Relaxed structures from a DFT study of these cases:
- a 2-atom Fe cluster on TiN(111), with a full layer of NH in the places of the next N
- a single Fe adatom on TiN(111), with a full layer of NH in the places of the next N
- a 3-atom Fe cluster on TiN(111), with a full layer of NH in the places of the next N
- a 4-atom Fe cluster on TiN(111), with a full layer of NH in the places of the next N
- a 5-atom Fe cluster on TiN(111), with a full layer of NH in the places of the next N
- a 6-atom Fe cluster on TiN(111), with a full layer of NH in the places of the next N

They can include metastable forms and reference structures, such as a clean host or a free molecule. Learned potentials proposed many of the starting structures, and made any amorphous part.

A slab (Fe3H12N48O12Ti48, net moment 10.2 μB), relaxed in r2SCAN+rVV10 with the first 48 atoms held:
123
Lattice="10.3475 0 0 -5.1737 8.9612 0 0 0 28.9" pbc="T T F"
O 1.725 0 2
O 6.898 0 2
O -0.862 1.494 2
O 4.311 1.494 2
O 1.725 2.987 2
O 6.898 2.987 2
O -0.862 4.481 2
O 4.311 4.481 2
O -3.449 5.974 2
O 1.725 5.974 2
O -0.862 7.468 2
O 4.311 7.468 2
Ti 3.449 0 2.95
Ti 8.623 0 2.95
Ti 0.862 1.494 2.95
Ti 6.036 1.494 2.95
Ti -1.725 2.987 2.95
Ti 3.449 2.987 2.95
Ti 0.862 4.481 2.95
Ti 6.036 4.481 2.95
Ti -1.725 5.974 2.95
Ti 3.449 5.974 2.95
Ti -4.312 7.468 2.95
Ti 0.862 7.468 2.95
N 0 0 4.17
N 5.174 0 4.17
N 2.587 1.494 4.17
N 7.761 1.494 4.17
N 0 2.987 4.17
N 5.174 2.987 4.17
N -2.587 4.481 4.17
N 2.587 4.481 4.17
N 0 5.974 4.17
N 5.174 5.974 4.17
N -2.587 7.468 4.17
N 2.587 7.468 4.17
Ti 1.725 0 5.389
Ti 6.898 0 5.389
Ti -0.862 1.494 5.389
Ti 4.311 1.494 5.389
Ti 1.725 2.987 5.389
Ti 6.898 2.987 5.389
Ti -0.862 4.481 5.389
Ti 4.311 4.481 5.389
Ti -3.449 5.974 5.389
Ti 1.725 5.974 5.389
Ti -0.862 7.468 5.389
Ti 4.311 7.468 5.389
N 3.449 0.001 6.61
N 8.623 0 6.609
N 0.861 1.492 6.609
N 6.037 1.496 6.608
N -1.723 2.989 6.61
N 3.452 2.988 6.609
N 0.864 4.478 6.617
N 6.036 4.481 6.609
N -1.728 5.975 6.615
N 3.447 5.974 6.611
N 0.864 7.471 6.615
N 6.034 7.468 6.608
Ti 5.164 0.016 7.83
Ti 2.58 1.506 7.83
Ti 7.759 1.492 7.831
Ti -0.008 2.974 7.835
Ti 5.176 2.989 7.833
Ti 2.603 4.482 7.835
Ti 7.757 4.465 7.835
Ti 0 5.975 7.843
Ti 5.176 5.976 7.831
Ti -2.595 7.484 7.83
Ti 2.602 7.463 7.836
Ti 5.171 8.96 7.834
N 1.721 2.993 9.047
N -3.442 5.974 9.041
N -0.872 7.485 9.043
N 1.721 8.955 9.042
N 1.724 0.011 9.052
N 4.303 1.5 9.053
N 9.476 1.492 9.058
N 6.903 2.977 9.055
N -0.868 4.469 9.051
N 4.317 4.488 9.057
N 1.738 5.973 9.052
N 4.318 7.459 9.056
Ti 8.638 0.014 10.244
Ti 0.877 4.457 10.243
Ti 6.018 4.475 10.243
Ti 6.017 7.463 10.249
Ti 3.445 0.009 10.294
Ti 0.876 1.47 10.253
Ti 6.05 1.508 10.25
Ti 3.463 2.964 10.253
Ti 8.611 2.966 10.307
Ti -1.744 5.995 10.256
Ti 3.474 5.975 10.307
Ti 0.854 7.496 10.258
N -0.015 6 11.27
N 2.583 1.501 11.371
N 7.751 1.474 11.368
N 5.175 2.979 11.36
N 5.197 5.972 11.367
N -2.539 7.461 11.435
N -0.017 8.92 11.432
N -5.166 8.956 11.361
N 0 2.999 11.498
N -2.587 4.485 11.483
N 2.576 4.488 11.498
N 2.582 7.47 11.485
H 5.349 0.39 12.336
H 0.359 2.476 12.3
H 2.847 3.915 12.301
H 7.145 4.554 12.297
H -3.022 7.511 12.331
H 2.834 8.038 12.298
H 2.629 1.419 12.383
H 7.759 1.508 12.383
H 5.181 2.978 12.376
Fe -0.827 4.588 12.361
Fe 1.609 5.999 12.359
H 5.162 5.982 12.382
H -5.156 8.946 12.377
Fe -0.695 7.147 12.725
H -0.998 7.624 14.225

A slab (Fe3H12N48O12Ti48, net moment 0.1 μB), relaxed in RPBE with the first 48 atoms held:
123
Lattice="10.3475 0 0 -5.1737 8.9612 0 0 0 28.9" pbc="T T F"
O 1.725 0 2
O 6.898 0 2
O -0.862 1.494 2
O 4.311 1.494 2
O 1.725 2.987 2
O 6.898 2.987 2
O -0.862 4.481 2
O 4.311 4.481 2
O -3.449 5.974 2
O 1.725 5.974 2
O -0.862 7.468 2
O 4.311 7.468 2
Ti 3.449 0 2.95
Ti 8.623 0 2.95
Ti 0.862 1.494 2.95
Ti 6.036 1.494 2.95
Ti -1.725 2.987 2.95
Ti 3.449 2.987 2.95
Ti 0.862 4.481 2.95
Ti 6.036 4.481 2.95
Ti -1.725 5.974 2.95
Ti 3.449 5.974 2.95
Ti -4.312 7.468 2.95
Ti 0.862 7.468 2.95
N 0 0 4.17
N 5.174 0 4.17
N 2.587 1.494 4.17
N 7.761 1.494 4.17
N 0 2.987 4.17
N 5.174 2.987 4.17
N -2.587 4.481 4.17
N 2.587 4.481 4.17
N 0 5.974 4.17
N 5.174 5.974 4.17
N -2.587 7.468 4.17
N 2.587 7.468 4.17
Ti 1.725 0 5.389
Ti 6.898 0 5.389
Ti -0.862 1.494 5.389
Ti 4.311 1.494 5.389
Ti 1.725 2.987 5.389
Ti 6.898 2.987 5.389
Ti -0.862 4.481 5.389
Ti 4.311 4.481 5.389
Ti -3.449 5.974 5.389
Ti 1.725 5.974 5.389
Ti -0.862 7.468 5.389
Ti 4.311 7.468 5.389
N 3.447 0.006 6.638
N 8.623 0 6.647
N 0.859 1.5 6.649
N 6.033 1.488 6.649
N 3.449 2.987 6.647
N 8.621 2.981 6.638
N 0.87 4.479 6.638
N 6.031 4.476 6.638
N -1.725 5.974 6.639
N 3.456 5.974 6.649
N 0.87 7.469 6.638
N 6.031 7.473 6.638
Ti 2.598 1.487 7.886
Ti 7.772 1.501 7.886
Ti -0.011 3.007 7.91
Ti 5.174 2.999 7.885
Ti 7.74 4.447 7.86
Ti 2.576 4.475 7.888
Ti 0.037 5.974 7.858
Ti 5.199 5.974 7.91
Ti -2.607 7.501 7.86
Ti 2.576 7.473 7.888
Ti -0.011 8.942 7.91
Ti 5.174 8.949 7.886
N 4.287 1.466 9.133
N 9.46 1.521 9.133
N 1.714 3.024 9.134
N -0.852 4.466 9.064
N 4.347 4.472 9.131
N 6.879 5.974 9.064
N -0.852 7.483 9.064
N 4.347 7.477 9.131
N 1.714 8.925 9.134
N 1.706 0.033 9.153
N 6.88 2.954 9.152
N 1.763 5.974 9.154
Ti -1.723 5.974 10.067
Ti 6.003 1.435 10.334
Ti 0.829 1.552 10.334
Ti 3.522 5.974 10.336
Ti 8.624 0.005 10.367
Ti 3.45 2.983 10.367
Ti 8.557 2.998 10.457
Ti 6.074 4.426 10.451
Ti 0.893 4.547 10.461
Ti 0.893 7.401 10.461
Ti -4.273 7.523 10.451
Ti -1.79 8.95 10.457
N -0.039 0.07 11.469
N 7.723 1.427 11.47
N 2.549 1.56 11.47
N 5.134 2.917 11.469
N 2.667 4.477 11.469
N 2.667 7.471 11.469
N -0.057 3.092 11.622
N 5.278 5.974 11.627
N -0.057 8.857 11.622
N 7.54 4.092 12.057
Fe -1.035 4.805 12.072
Fe -3.115 5.974 12.074
N 0.466 5.974 12.079
Fe -1.035 7.144 12.072
N -2.807 7.856 12.056
H 10.303 0.056 12.49
H 5.379 0.345 12.504
H 7.73 1.42 12.491
H 2.557 1.567 12.491
H 0.205 2.642 12.504
H 5.13 2.932 12.49
H 2.67 4.467 12.489
H 4.748 5.974 12.503
H 2.67 7.481 12.489
H 7.213 3.505 12.832
H 1.145 5.974 12.848
H -3.135 8.444 12.832

A slab (Fe3H12N48O12Ti48, net moment 9.4 μB), relaxed in RPBE with the first 48 atoms held:
123
Lattice="10.3475 0 0 -5.1737 8.9612 0 0 0 28.9" pbc="T T F"
O 1.725 0 2
O 6.898 0 2
O -0.862 1.494 2
O 4.311 1.494 2
O 1.725 2.987 2
O 6.898 2.987 2
O -0.862 4.481 2
O 4.311 4.481 2
O -3.449 5.974 2
O 1.725 5.974 2
O -0.862 7.468 2
O 4.311 7.468 2
Ti 3.449 0 2.95
Ti 8.623 0 2.95
Ti 0.862 1.494 2.95
Ti 6.036 1.494 2.95
Ti -1.725 2.987 2.95
Ti 3.449 2.987 2.95
Ti 0.862 4.481 2.95
Ti 6.036 4.481 2.95
Ti -1.725 5.974 2.95
Ti 3.449 5.974 2.95
Ti -4.312 7.468 2.95
Ti 0.862 7.468 2.95
N 0 0 4.17
N 5.174 0 4.17
N 2.587 1.494 4.17
N 7.761 1.494 4.17
N 0 2.987 4.17
N 5.174 2.987 4.17
N -2.587 4.481 4.17
N 2.587 4.481 4.17
N 0 5.974 4.17
N 5.174 5.974 4.17
N -2.587 7.468 4.17
N 2.587 7.468 4.17
Ti 1.725 0 5.389
Ti 6.898 0 5.389
Ti -0.862 1.494 5.389
Ti 4.311 1.494 5.389
Ti 1.725 2.987 5.389
Ti 6.898 2.987 5.389
Ti -0.862 4.481 5.389
Ti 4.311 4.481 5.389
Ti -3.449 5.974 5.389
Ti 1.725 5.974 5.389
Ti -0.862 7.468 5.389
Ti 4.311 7.468 5.389
N 3.451 0 6.649
N 8.625 0 6.639
N 0.866 1.501 6.637
N 6.034 1.487 6.648
N 3.45 2.99 6.642
N 8.622 2.987 6.637
N 0.861 4.494 6.643
N 6.035 4.467 6.643
N -1.723 5.971 6.642
N 3.448 5.975 6.637
N -4.308 7.461 6.637
N 0.86 7.474 6.648
Ti 0.01 0 7.861
Ti 5.168 0 7.926
Ti 2.593 1.514 7.888
Ti 7.767 1.495 7.882
Ti -0.001 3.001 7.874
Ti 5.167 2.959 7.915
Ti -2.585 4.479 7.883
Ti 2.588 4.483 7.883
Ti -0.007 6.003 7.915
Ti 5.173 5.96 7.874
Ti -2.58 7.448 7.888
Ti 2.593 7.467 7.882
N 1.713 0 9.096
N 6.905 0 9.127
N -0.851 1.498 9.107
N 1.723 3.008 9.122
N 6.898 2.971 9.128
N -0.868 4.497 9.122
N 4.306 4.465 9.122
N 1.724 5.991 9.128
N 6.896 5.954 9.121
N 4.322 7.463 9.107
N 4.304 1.486 9.155
N -0.869 7.475 9.155
Ti 3.344 0 10.287
Ti 0.834 1.514 10.331
Ti 0.866 4.489 10.346
Ti 6.04 4.473 10.345
Ti 6.007 7.448 10.331
Ti 8.645 0 10.351
Ti 6.069 1.478 10.404
Ti -1.723 3.003 10.363
Ti 3.434 2.999 10.39
Ti -1.74 5.962 10.391
Ti 3.45 5.959 10.363
Ti 0.895 7.484 10.404
N 0.012 0 11.452
N 2.548 1.505 11.549
N 7.838 1.518 11.464
N 0.004 3.002 11.463
N 2.577 4.491 11.483
N 7.751 4.471 11.483
N 5.178 5.96 11.463
N 2.664 7.444 11.463
N -2.626 7.457 11.549
N 5.155 2.957 11.6
N -0.02 6.006 11.6
N 5.684 0.001 11.876
H 1.981 1.463 12.404
H -3.193 7.496 12.404
H 6.455 0.001 12.55
H 10.305 0 12.472
Fe 4.28 1.233 12.479
H 7.869 1.554 12.483
H -0.02 2.979 12.483
H 5.382 3.414 12.489
H -2.578 4.498 12.503
H 2.596 4.461 12.503
H 0.206 5.55 12.489
H 5.154 5.982 12.483
H 2.695 7.408 12.483
Fe -0.893 7.732 12.479
Fe 3.842 0 14.436

A slab (Fe4H12N48O12Ti48, net moment 1.7 μB), relaxed in r2SCAN+rVV10 with the first 48 atoms held:
124
Lattice="10.3475 0 0 -5.1737 8.9612 0 0 0 28.9" pbc="T T F"
O 1.725 0 2
O 6.898 0 2
O -0.862 1.494 2
O 4.311 1.494 2
O 1.725 2.987 2
O 6.898 2.987 2
O -0.862 4.481 2
O 4.311 4.481 2
O -3.449 5.974 2
O 1.725 5.974 2
O -0.862 7.468 2
O 4.311 7.468 2
Ti 3.449 0 2.95
Ti 8.623 0 2.95
Ti 0.862 1.494 2.95
Ti 6.036 1.494 2.95
Ti -1.725 2.987 2.95
Ti 3.449 2.987 2.95
Ti 0.862 4.481 2.95
Ti 6.036 4.481 2.95
Ti -1.725 5.974 2.95
Ti 3.449 5.974 2.95
Ti -4.312 7.468 2.95
Ti 0.862 7.468 2.95
N 0 0 4.17
N 5.174 0 4.17
N 2.587 1.494 4.17
N 7.761 1.494 4.17
N 0 2.987 4.17
N 5.174 2.987 4.17
N -2.587 4.481 4.17
N 2.587 4.481 4.17
N 0 5.974 4.17
N 5.174 5.974 4.17
N -2.587 7.468 4.17
N 2.587 7.468 4.17
Ti 1.725 0 5.389
Ti 6.898 0 5.389
Ti -0.862 1.494 5.389
Ti 4.311 1.494 5.389
Ti 1.725 2.987 5.389
Ti 6.898 2.987 5.389
Ti -0.862 4.481 5.389
Ti 4.311 4.481 5.389
Ti -3.449 5.974 5.389
Ti 1.725 5.974 5.389
Ti -0.862 7.468 5.389
Ti 4.311 7.468 5.389
N 0.877 1.496 6.614
N 6.033 1.492 6.611
N -1.725 2.989 6.609
N 3.456 2.993 6.612
N 0.863 4.483 6.615
N 6.033 4.487 6.617
N -1.732 5.969 6.62
N 3.446 5.98 6.615
N -4.309 7.468 6.613
N 0.85 7.459 6.614
N -1.725 8.957 6.614
N 3.447 8.959 6.604
Ti 10.341 0.001 7.808
Ti 7.774 1.486 7.817
Ti -0.001 2.995 7.818
Ti 5.176 3.014 7.843
Ti 2.59 4.473 7.823
Ti 5.173 5.986 7.84
Ti -2.586 7.478 7.839
Ti 2.566 7.484 7.849
Ti -0.008 8.939 7.828
Ti 2.62 1.504 7.862
Ti 7.753 4.465 7.875
Ti -0.017 5.957 7.861
N -0.83 1.494 9.042
N 4.314 1.495 9.018
N 1.76 2.998 9.05
N 6.903 2.99 9.035
N 4.305 7.487 9.033
N 1.715 8.945 9.031
N 1.746 0.002 9.051
N -0.864 4.463 9.054
N 4.289 4.511 9.071
N 1.696 5.992 9.053
N 6.883 5.959 9.076
N -0.889 7.431 9.085
Ti 6.042 1.496 10.067
Ti 0.909 1.484 10.217
Ti 8.652 2.919 10.204
Ti 3.403 6.022 10.248
Ti 3.486 8.954 10.238
Ti 3.478 3.042 10.346
Ti 0.888 4.465 10.254
Ti 5.966 4.493 10.327
Ti -1.791 5.953 10.317
Ti 0.795 7.467 10.32
Ti 6.015 7.481 10.271
Ti -1.697 8.921 10.329
N 0.03 0.018 11.349
N 5.098 6.058 11.344
N 0.051 2.966 11.445
N 2.543 4.541 11.363
N -2.659 7.451 11.365
N 2.647 1.492 11.494
N -0.006 5.901 11.484
N 2.549 7.528 11.489
N 7.992 1.498 11.682
N 4.93 3.357 11.878
N 7.437 4.65 11.882
N -0.275 8.606 11.912
Fe 4.548 1.507 11.998
Fe 6.696 0.17 12.081
Fe 6.743 2.837 12.123
Fe -1.087 4.385 12.123
H 8.778 1.457 12.338
H 0.373 2.549 12.322
H 0.442 6.263 12.326
H 2.918 7.096 12.337
H 2.148 1.403 12.379
H 2.531 4.524 12.378
H 5.102 6.073 12.361
H -2.666 7.51 12.379
H 5.199 8.91 12.364
H 7.068 5.342 12.544
H 4.609 3.981 12.626
H -0.634 7.993 12.649

A slab (Fe4H12N48O12Ti48, net moment 12.6 μB), relaxed in r2SCAN+rVV10 with the first 48 atoms held:
124
Lattice="10.3475 0 0 -5.1737 8.9612 0 0 0 28.9" pbc="T T F"
O 1.725 0 2
O 6.898 0 2
O -0.862 1.494 2
O 4.311 1.494 2
O 1.725 2.987 2
O 6.898 2.987 2
O -0.862 4.481 2
O 4.311 4.481 2
O -3.449 5.974 2
O 1.725 5.974 2
O -0.862 7.468 2
O 4.311 7.468 2
Ti 3.449 0 2.95
Ti 8.623 0 2.95
Ti 0.862 1.494 2.95
Ti 6.036 1.494 2.95
Ti -1.725 2.987 2.95
Ti 3.449 2.987 2.95
Ti 0.862 4.481 2.95
Ti 6.036 4.481 2.95
Ti -1.725 5.974 2.95
Ti 3.449 5.974 2.95
Ti -4.312 7.468 2.95
Ti 0.862 7.468 2.95
N 0 0 4.17
N 5.174 0 4.17
N 2.587 1.494 4.17
N 7.761 1.494 4.17
N 0 2.987 4.17
N 5.174 2.987 4.17
N -2.587 4.481 4.17
N 2.587 4.481 4.17
N 0 5.974 4.17
N 5.174 5.974 4.17
N -2.587 7.468 4.17
N 2.587 7.468 4.17
Ti 1.725 0 5.389
Ti 6.898 0 5.389
Ti -0.862 1.494 5.389
Ti 4.311 1.494 5.389
Ti 1.725 2.987 5.389
Ti 6.898 2.987 5.389
Ti -0.862 4.481 5.389
Ti 4.311 4.481 5.389
Ti -3.449 5.974 5.389
Ti 1.725 5.974 5.389
Ti -0.862 7.468 5.389
Ti 4.311 7.468 5.389
N 3.452 0.005 6.614
N 0.863 1.493 6.602
N 6.03 1.494 6.614
N 3.444 2.996 6.607
N 8.617 2.978 6.606
N 0.857 4.481 6.613
N 6.035 4.48 6.603
N -1.722 5.97 6.613
N 3.452 5.979 6.613
N -4.301 7.468 6.607
N 0.862 7.469 6.625
N 3.452 8.957 6.613
Ti 2.582 1.513 7.83
Ti 7.746 1.47 7.845
Ti -0.015 2.973 7.826
Ti 5.16 3.001 7.829
Ti 2.574 4.504 7.843
Ti 7.756 4.462 7.824
Ti 5.194 5.98 7.828
Ti -2.559 7.469 7.845
Ti -5.156 8.956 7.826
Ti 5.169 0.009 7.855
Ti -0.004 5.969 7.852
Ti 2.595 7.469 7.854
N 1.735 0.002 9.04
N 4.301 1.513 9.047
N 9.483 1.485 9.037
N 1.718 2.994 9.038
N 6.891 2.98 9.038
N -0.873 4.463 9.043
N 4.308 4.49 9.039
N -3.441 5.972 9.037
N 4.333 7.468 9.045
N 1.713 5.995 9.094
N -0.839 7.468 9.095
N 1.713 8.942 9.095
Ti 8.673 0.022 10.247
Ti 0.863 4.426 10.246
Ti -1.772 5.945 10.243
Ti 3.411 0.031 10.256
Ti 0.864 1.494 10.255
Ti 6.026 1.544 10.255
Ti 3.447 2.991 10.257
Ti 8.618 2.982 10.257
Ti 6.034 4.481 10.254
Ti 3.495 5.95 10.251
Ti -4.306 7.469 10.258
Ti 0.864 7.464 10.253
N 0.038 0.003 11.357
N 2.565 1.527 11.358
N -0.017 2.956 11.355
N 5.155 3.024 11.358
N 7.741 4.45 11.355
N 5.21 5.973 11.357
N 7.742 1.458 11.461
N 2.558 4.528 11.465
N -0.131 5.75 11.55
N -2.539 7.465 11.462
N 5.034 0.24 11.588
N 2.848 7.468 11.565
H 4.626 0.94 12.214
H -0.541 5.038 12.162
H 3.663 7.463 12.185
H 8.01 1.913 12.335
H 2.823 4.074 12.34
H -3.055 7.464 12.343
H 0.047 0.083 12.37
H 2.494 1.494 12.371
H 0.05 2.909 12.368
H 5.219 3.07 12.372
H 7.666 4.484 12.368
H 5.216 5.892 12.37
Fe 1.593 6.184 12.41
Fe -0.635 7.456 12.388
Fe 1.624 8.781 12.367
Fe 0.86 7.495 14.257

A slab (Fe4H12N48O12Ti48, net moment 12.7 μB), relaxed in r2SCAN+rVV10 with the first 48 atoms held:
124
Lattice="10.3475 0 0 -5.1737 8.9612 0 0 0 28.9" pbc="T T F"
O 1.725 0 2
O 6.898 0 2
O -0.862 1.494 2
O 4.311 1.494 2
O 1.725 2.987 2
O 6.898 2.987 2
O -0.862 4.481 2
O 4.311 4.481 2
O -3.449 5.974 2
O 1.725 5.974 2
O -0.862 7.468 2
O 4.311 7.468 2
Ti 3.449 0 2.95
Ti 8.623 0 2.95
Ti 0.862 1.494 2.95
Ti 6.036 1.494 2.95
Ti -1.725 2.987 2.95
Ti 3.449 2.987 2.95
Ti 0.862 4.481 2.95
Ti 6.036 4.481 2.95
Ti -1.725 5.974 2.95
Ti 3.449 5.974 2.95
Ti -4.312 7.468 2.95
Ti 0.862 7.468 2.95
N 0 0 4.17
N 5.174 0 4.17
N 2.587 1.494 4.17
N 7.761 1.494 4.17
N 0 2.987 4.17
N 5.174 2.987 4.17
N -2.587 4.481 4.17
N 2.587 4.481 4.17
N 0 5.974 4.17
N 5.174 5.974 4.17
N -2.587 7.468 4.17
N 2.587 7.468 4.17
Ti 1.725 0 5.389
Ti 6.898 0 5.389
Ti -0.862 1.494 5.389
Ti 4.311 1.494 5.389
Ti 1.725 2.987 5.389
Ti 6.898 2.987 5.389
Ti -0.862 4.481 5.389
Ti 4.311 4.481 5.389
Ti -3.449 5.974 5.389
Ti 1.725 5.974 5.389
Ti -0.862 7.468 5.389
Ti 4.311 7.468 5.389
N 3.444 0 6.613
N 8.622 0 6.602
N 0.865 1.489 6.613
N 6.038 1.499 6.613
N -1.715 2.987 6.606
N 3.449 2.988 6.625
N 0.865 4.485 6.613
N 6.039 4.476 6.613
N -1.724 5.973 6.602
N 3.443 5.974 6.613
N 0.857 7.476 6.606
N 6.031 7.459 6.606
Ti 5.161 0.022 7.842
Ti 7.781 1.499 7.828
Ti 0.025 2.987 7.842
Ti -2.567 4.474 7.827
Ti -0.005 5.994 7.829
Ti 5.161 5.953 7.841
Ti -2.602 7.452 7.825
Ti 2.572 7.482 7.827
Ti 5.168 8.941 7.824
Ti 2.583 1.488 7.854
Ti 5.182 2.987 7.854
Ti 2.582 4.488 7.854
N 6.894 0.008 9.039
N -0.855 1.492 9.037
N 6.919 2.987 9.046
N -0.853 4.481 9.039
N 1.714 5.992 9.046
N 6.896 5.966 9.037
N -0.868 7.474 9.038
N 4.305 7.462 9.037
N -3.459 8.944 9.044
N 4.3 1.515 9.095
N 1.748 2.988 9.095
N 4.301 4.462 9.094
Ti 0.813 1.468 10.242
Ti 6.08 1.468 10.249
Ti 6.084 4.505 10.246
Ti 3.445 6.027 10.248
Ti -1.722 8.906 10.242
Ti 8.622 0.001 10.253
Ti -1.724 2.987 10.258
Ti 3.45 2.988 10.263
Ti 0.819 4.507 10.251
Ti -1.723 5.974 10.253
Ti 0.862 7.469 10.259
Ti 6.035 7.466 10.256
N 7.796 1.492 11.358
N -2.55 4.483 11.358
N -0.019 6.005 11.358
N -2.603 7.437 11.355
N 2.57 7.501 11.358
N 5.155 8.932 11.355
N 5.144 0.048 11.468
N 2.459 1.272 11.544
N 0.054 2.984 11.467
N 5.153 5.937 11.461
N 5.428 2.987 11.564
N 2.458 4.702 11.571
H 2.046 0.555 12.148
H 6.252 2.98 12.171
H 2.043 5.411 12.18
H -0.484 2.987 12.335
H 5.421 6.402 12.33
H 0.241 8.544 12.336
H 10.253 0.01 12.368
H 7.804 1.407 12.371
Fe 4.178 1.692 12.414
Fe 1.957 2.968 12.407
Fe 4.211 4.301 12.376
H -2.543 4.569 12.37
H -0.097 5.969 12.371
H -2.532 7.391 12.368
H 2.641 7.551 12.371
Fe 3.454 3.01 14.266

A slab (Fe4H12N48O12Ti48, net moment 14.1 μB), relaxed in r2SCAN+rVV10 with the first 48 atoms held:
124
Lattice="10.3475 0 0 -5.1737 8.9612 0 0 0 28.9" pbc="T T F"
O 1.725 0 2
O 6.898 0 2
O -0.862 1.494 2
O 4.311 1.494 2
O 1.725 2.987 2
O 6.898 2.987 2
O -0.862 4.481 2
O 4.311 4.481 2
O -3.449 5.974 2
O 1.725 5.974 2
O -0.862 7.468 2
O 4.311 7.468 2
Ti 3.449 0 2.95
Ti 8.623 0 2.95
Ti 0.862 1.494 2.95
Ti 6.036 1.494 2.95
Ti -1.725 2.987 2.95
Ti 3.449 2.987 2.95
Ti 0.862 4.481 2.95
Ti 6.036 4.481 2.95
Ti -1.725 5.974 2.95
Ti 3.449 5.974 2.95
Ti -4.312 7.468 2.95
Ti 0.862 7.468 2.95
N 0 0 4.17
N 5.174 0 4.17
N 2.587 1.494 4.17
N 7.761 1.494 4.17
N 0 2.987 4.17
N 5.174 2.987 4.17
N -2.587 4.481 4.17
N 2.587 4.481 4.17
N 0 5.974 4.17
N 5.174 5.974 4.17
N -2.587 7.468 4.17
N 2.587 7.468 4.17
Ti 1.725 0 5.389
Ti 6.898 0 5.389
Ti -0.862 1.494 5.389
Ti 4.311 1.494 5.389
Ti 1.725 2.987 5.389
Ti 6.898 2.987 5.389
Ti -0.862 4.481 5.389
Ti 4.311 4.481 5.389
Ti -3.449 5.974 5.389
Ti 1.725 5.974 5.389
Ti -0.862 7.468 5.389
Ti 4.311 7.468 5.389
N 3.449 0.002 6.61
N 8.625 0.002 6.607
N 0.862 1.493 6.609
N 6.035 1.494 6.609
N 3.451 2.986 6.607
N 8.623 2.986 6.61
N 0.864 4.478 6.614
N 6.036 4.478 6.608
N -1.728 5.974 6.616
N 3.451 5.974 6.609
N -4.312 7.471 6.607
N 0.864 7.471 6.615
Ti -0.001 0.002 7.833
Ti 5.16 0.013 7.835
Ti 2.582 1.503 7.833
Ti 7.756 1.484 7.833
Ti -0.013 2.975 7.835
Ti 5.173 2.985 7.833
Ti 2.605 4.483 7.828
Ti 7.755 4.46 7.835
Ti 0.003 5.974 7.843
Ti 5.185 5.974 7.827
Ti -2.592 7.488 7.835
Ti 2.605 7.465 7.828
N 1.719 2.994 9.044
N -0.87 4.465 9.049
N -3.44 5.974 9.04
N 1.743 5.974 9.043
N -0.87 7.484 9.049
N 1.719 8.954 9.043
N 1.726 0.014 9.059
N 4.301 1.493 9.061
N 9.475 1.494 9.06
N 6.9 2.973 9.059
N 4.32 4.486 9.051
N 4.32 7.463 9.05
Ti 8.634 0.018 10.247
Ti 3.46 2.97 10.248
Ti 0.871 4.459 10.241
Ti 6.016 4.48 10.249
Ti -1.743 5.974 10.233
Ti 0.872 7.49 10.24
Ti 6.016 7.468 10.249
Ti 3.438 0.011 10.321
Ti 0.871 1.473 10.257
Ti 6.044 1.515 10.257
Ti 8.612 2.976 10.32
Ti 3.474 5.975 10.29
N 0.023 5.974 11.241
N 10.346 0.001 11.361
N 2.573 1.516 11.375
N 7.746 1.472 11.375
N 5.172 2.987 11.361
N -2.562 4.487 11.441
N 5.198 5.974 11.367
N -2.562 7.461 11.441
N -0.024 3.043 11.484
N 2.576 4.502 11.451
N 2.576 7.447 11.451
N -0.024 8.906 11.484
H 5.503 0.425 12.313
H 0.328 2.564 12.314
H 2.806 3.983 12.301
H 7.235 4.56 12.296
H -3.113 7.386 12.296
H 2.806 7.967 12.3
H 2.606 1.47 12.39
H 7.782 1.515 12.39
H 5.168 2.996 12.378
H 5.124 5.972 12.38
H 5.167 8.949 12.377
Fe 1.578 5.975 12.503
Fe -0.742 4.733 12.57
Fe -0.742 7.219 12.569
H -1.504 5.976 13.778
Fe 0.159 5.974 14.4
